Simulation summary

| crystal | space group | system | method | remark | ⁹¹Zr quadrupole coupling constant CQ [MHz] | integrated spin magnetization in the atom's Voronoi volume [electrons] |
|---|---|---|---|---|---|---|
| monoclinic ZrO2 | P21/c | Ga-C pair (Ga_Zr–C_O), charge 0, spin 1/2, on the O site with 3 Zr at a mean 2.09 Å, about C1 symmetry, nucleus: Zr with 7 O at 2.04 to 2.35 Å, 3.32 Å from the atom with the most spin | r2SCAN on HSE06 geometries | this charge is never the stable one | 33.3 | 0.013 |